DFT results

Sn–Pt pair (neutral atoms, isolated), lowest electronic state found, the interaction energy over the bare nuclei's repulsion
functional: scalar-relativistic r2SCAN
remark: not checked against measurements
screening function φ(0.9 Å): 0.00789
screening function φ(1 Å): 0.00555

one Cu adatom on Cu(111) with substitutional Sn at x = 0.25 in the first atomic layer
functional: r2SCAN+rVV10
remark: not checked against measurements; the added element's arrangement is assumed
adatom migration barrier for hopping in the most favorable direction: 0.407 eV
exchange diffusion barrier with a surface atom: 0.983 eV

amorphous In-Ga-Zn oxide (In:Ga:Zn = 3:2:1), Zn atom (bonded to 5 O; 2.40 Å from the defect) at interstitial H (charge +1; as a hydroxyl; nearest metals Zn at 2.4 Å, Ga at 2.5 Å, In at 2.6 Å, In at 2.9 Å and Ga at 3.0 Å)
functional: r²SCAN
remark: such values missed their lab check; a learned potential made the glass
electric quadrupole interaction constant C_Q(⁶⁷Zn): -24.7 MHz
η (EFG): 0.38

unsupported 3-cation-layer HfO2 (110) slab cleaved from the tetragonal P42/nmc phase, indexed on a 3.6 × 3.6 × 5.2 Å cell, bare
functional: r2SCAN+rVV10
remark: not checked against measurements; the film left that phase as it relaxed, and what it became depends on the search; the k-mesh can miss a band edge
VBM depth below the mean vacuum level of the two faces: 7.59 eV
electron affinity averaged over both surfaces: 3.00 eV
calculated energy gap (counting any surface states): 4.59 eV

gas-phase dissociation Ru(EtCp)(CO)2 → Ru(EtCp)(CO) + CO
functional: PBE0-D3(BJ)//ωB97X-D3(BJ)
remark: not checked against measurements
BDE(0 K): 2.43 eV

gas-phase dissociation GeH2Me⁺ → GeHMe⁺ + H
functional: ωB97M-V//ωB97X-D3(BJ)
remark: not checked against measurements
ΔE of dissociation at 0 K: 3.42 eV

SiO2/Si0.75Ge0.25(001) with the substrate at its relaxed lattice constant, Ge atom (bonded to 1 H at 1.52 Å, 2 Si at 2.35 to 2.41 Å and 1 Ge at 2.42 Å; 1.4 Å into the Si0.75Ge0.25 from the interface) in a stack
functional: r2SCAN ΔSCF on HSE06 geometries
remark: atoms' shifts narrowly missed their lab check; one small model of the interface; the alloy is an ordered stand-in
Ge 2p core-electron binding energy shift (ΔCEBE), with the Si0.75Ge0.25 interior average set to zero: -0.16 eV

amorphous Ga-Zn oxide (Ga:Zn = 1:2), Ga atom (bonded to 4 O; 3.58 Å from the defect) at interstitial H (charge -1; as H on metal; nearest metals Zn at 1.6 Å, Zn at 1.6 Å, Zn at 2.6 Å, Zn at 2.8 Å and Zn at 3.5 Å)
functional: r²SCAN
remark: such values missed their lab check; a learned potential made the glass; usually not the lowest form at this charge; includes a lasting rearrangement of the glass
⁷¹Ga C_Q: 15.9 MHz
η (EFG): 0.87

step in which adsorbed CH3C(O)CHCHCHCH and adsorbed O react to give adsorbed CH3C(O)CHCCHCH and adsorbed OH on Ir(111)
functional: optB88-vdW//rev-vdW-DF2
remark: the same calculation in rev-vdW-DF2 missed its lab check
activation energy Ea (reference: reactants adsorbed separately): 1.40 eV

amorphous Si3N4 with 4.3 NH2 and 4.3 NH per nm², B atom (in B2H6; bonded to 3 H, and to N of the surface) of reacted B2H6 (rearranged), coverage 0.86 per nm²
functional: r2SCAN+rVV10
remark: one small patch, and a learned potential made the glass; the surface is metastable, as it has a lower form; other products may be lower
shortest B-H bond distance: 1.19 angstrom
largest bond length d(B–H): 1.29 angstrom
interatomic distance of the B-N bond (adsorbate to substrate): 1.60 angstrom
height h above the top non-H atom of the adsorbate-free slab: -0.2 angstrom

SiIOCH3* → CH3O* + SiI* on Si-terminated TaSi2(10-12)
functional: rev-vdW-DF2
remark: this method missed its lab check; a pose with a barely broken bond is lower
forward barrier Ea,fwd, referenced to the adsorbed reactant: 0.03 eV

monoclinic Ga2O3, Ga-site Re (Re_Ga), on the 4i site with 6 O neighbours at a mean 2.00 Å
functional: HSE06
remark: spin-orbit coupling matters here, and is left out; less sure for a partly filled d or f shell; the carriers may be the host's own; a charge may not be stable; the host's gap may be too narrow
ε(4+/3+) − Ev: 0.34 eV
Ec − ε(4+/3+): 3.88 eV

bare, unpassivated (10-10) AlN, surface Al atom (bonded to 3 N, and to C of the adsorbate; 0.1 Å below the adsorbate-free surface's top heavy atom) beside reacted SiMe4 (split into C3H9Si (on Al and N) and CH3 (on Al)), coverage 1.08 per nm²
functional: r2SCAN on r2SCAN+rVV10 geometries
remark: other products may be lower
ground-state QTAIM charge of Al: 2.38 e
Bader charge on Al in the core-hole state, including the charge of the hole: 2.62 e

amorphous In-Ga-Zn-O (In:Ga:Zn = 10:1:1), In atom (bonded to 5 O; 3.83 Å from the defect) at an O vacancy (charge +2; the missing O was bonded to 2 In and 1 Ga; nearest metals In at 2.0 Å, In at 2.2 Å, Ga at 2.3 Å, In at 3.6 Å and Zn at 3.8 Å)
functional: LAK on r2SCAN geometries
remark: such values missed their lab check, which had only other elements; a learned potential made the glass; includes a lasting rearrangement of the glass
C_Q(¹¹⁵In): 180 MHz

SiF4 adsorbed on amorphous SiO2 with 4.1 Si-CH3 per nm², coverage 0.69 per nm², intact
functional: r2SCAN+rVV10
remark: one small patch, and a learned potential made the glass
minimum non-bonding separation of adsorbate Si from surface O: 3.18 angstrom
maximum change in Si–F bond length upon adsorption: 0.004 angstrom

the reactant complex of the gas-phase reaction Al(CH3)3 + SiH3NHSiH3 → Al(N(SiH3)2)(CH3)2 + CH4, singlet; second reactant: a molecular model of an imide bridge; surface modeled: silicon nitride
functional: r2SCAN-D4//ωB97X-D3(BJ)
remark: not checked against measurements
enthalpy minus the summed enthalpies of the isolated reactants, all at 298 K: -69.9 kJ mol⁻¹

N(CH3)3 transfer from adsorbed AlH(N(CH3)3) to the Mo(110) surface (leaving adsorbed AlH)
functional: rev-vdW-DF2
remark: this method puts whole depositions too far uphill
reaction energy with each species adsorbed separately: 0.44 eV

reaction Si2Cl6* → 2 SiCl3* on Si-terminated C49-TiSi2(021) (axes a < c < b)
functional: RPBE//rev-vdW-DF2
remark: not checked against measurements
reaction energy with each species adsorbed separately: -0.66 eV

CH3NH2* → CH3* + NH2* on Al-terminated Al3Ti(110)
functional: r2SCAN+rVV10//rev-vdW-DF2
remark: the same calculation in rev-vdW-DF2 missed its lab check; may include the slab's own magnetism
forward barrier Ea,fwd, referenced to the adsorbed reactant: 1.88 eV
Ea,app (from the gas-phase reactant): 0.73 eV

amorphous In-Ga-O with In:Ga = 3:1, O atom (bonded to 4 In; 3.75 Å from the defect) at interstitial H (charge -1; as H on metal; nearest metals In at 1.8 Å, In at 1.9 Å, Ga at 2.8 Å, Ga at 3.0 Å and Ga at 3.7 Å)
functional: LAK on r2SCAN geometries
remark: such values missed their lab check; a learned potential made the glass; usually not the lowest form at this charge
nuclear quadrupole coupling constant C_Q of ¹⁷O: 1.58 MHz

H interstitial near SiO2 on both polar faces of GaN, 5.0 Å into the GaN from interface 1, the Ga face, (0001), of GaN against SiO2, bonded to 1 N at charge +1, bonded to 3 Ga at charge -1
functional: HSE06
remark: one site in one model; one charge is only metastable; this method missed its lab check; includes rebonding
trap energy ET − Ev in GaN band-edge reference, vertical transition 0 → +1: -0.03 eV
Franck-Condon relaxation energy in charge state +1 after the vertical transition from 0: 3.83 eV
mass-weighted displacement ΔQ between charge states +1 and 0: 8.2 amu^½ Å

Ne–Hg pair (neutral atoms, isolated), lowest electronic state found, head-on collision, by centre-of-mass energy
functional: scalar-relativistic Hartree-Fock
remark: not checked against measurements
turning-point distance for a collision energy of 1000 eV: 0.534 angstrom
turning-point distance for a collision energy of 3000 eV: 0.3641 angstrom

Ge(100)-(2×1):H with one H bonded to each Ge of every dimer, band of the Ge-H stretch of GeH bonded to three Ge (3 modes per cell) at the reacting site before the step Ge-H* + MoO2Cl2 → Ge-MoO2Cl* + HCl, 1.3 nm² cell
functional: PBEsol
remark: not checked against measurements; rough, from few k-points
IIR per cell (in-plane, x + y): 110 km/mol

Si-doped m-HfO2 (P21/c), 6.25 cat% Si, clamped to the polar phase's (001) plane at -2% biaxial strain, in its own lowest orientation, one quasi-random Hf30Si2O64 cell
functional: r²SCAN
remark: not checked against measurements
average clamped static dielectric constant: 17.2
clamped out-of-plane static dielectric constant with the long axis normal to the film and the 2-fold axis in-plane: 14.9
one third of the trace of the optical dielectric tensor: 4.51
smallest principal component of the clamped static dielectric tensor: 14.5
intermediate principal low-frequency dielectric constant at constant strain, ionic plus electronic: 18.4
greatest principal value of the static relative permittivity tensor at zero strain change: 18.6

cleavage of C2H6* into 2 CH3* on Si-terminated WSi2(112) in its tetragonal phase
functional: RPBE//rev-vdW-DF2
Ea,app (from the gas-phase reactant): 2.15 eV

V_Al on Al-terminated C2/m CuAl(11-1), top atoms shifted to the lowest form found in the cut's own cell, cell with β = 125°
functional: PBEsol + transition-state theory with r2SCAN vibrations
remark: the same calculation in r2SCAN missed its lab check on pure metals' adatoms; this form of the face wouldn't be stable in equilibrium; the path runs obliquely to this direction
log10[Dd (cm²/s)] along [1-10] at T = 300 °C: -9.9
log₁₀ δD (surface mass transport, cm³/s, 100 °C, along [1-10], stoichiometric): -25.5
log₁₀ δD (surface mass transport, cm³/s, 300 °C, along [1-10], stoichiometric): -20.4
log₁₀ δD (surface mass transport, cm³/s, 400 °C, along [1-10], stoichiometric): -19.0

the gas-phase ion-pair formation e⁻ + AlMe(NH2) → Al(NH2)⁺ + CH3⁻ + e⁻
functional: PBE0-D3(BJ)//ωB97X-D3(BJ)
remark: not checked against measurements
thermodynamic threshold energy at 0 K: 10.17 eV

reaction RuCl(CO)4(g) → RuCl(CO)3(g) + CO(g)
functional: PBE0-D3(BJ)//ωB97X-D3(BJ)
remark: not checked against measurements
BDE(0 K): 1.14 eV

surface reaction SiFCH3* → SiCH3* + F* on the Ni-terminated δ-Ni2Si(100) surface (axes b < a < c)
functional: r2SCAN+rVV10//rev-vdW-DF2
remark: not checked against measurements
reaction energy with each species adsorbed separately: 0.42 eV

4H-SiC, H at an interstitial site paired with C-site N (H_i–N_C), on the quasi-cubic site of C, net spin 0 μB at charge +2 and 1 μB at charge +1
functional: DD-r2SCAN
remark: it has rearranged away from the named sites; one charge is never the lowest (negative U); the pair isn't bound at some charges
ε(2+/+) − Ev: 2.05 eV
Ec − ε(2+/+): 1.45 eV

the gas-phase reaction PEt3 → PHEt2 + C2H4
functional: r2SCAN-D4//PBE0-D3(BJ)
remark: not checked against measurements
reaction enthalpy ΔHr at T = 298 K: 119.7 kJ mol⁻¹

gas-phase reaction OsCp2 → OsCp + Cp
functional: a collision-limit estimate on PBE0-D3(BJ)
remark: not checked against measurements
upper-bound log10 k(p→∞) at 200 °C, with k in s⁻¹: -48.8
upper-bound log10 k(p→∞) at 300 °C, with k in s⁻¹: -36.5
upper-bound log10 k(p→∞) at 400 °C, with k in s⁻¹: -27.8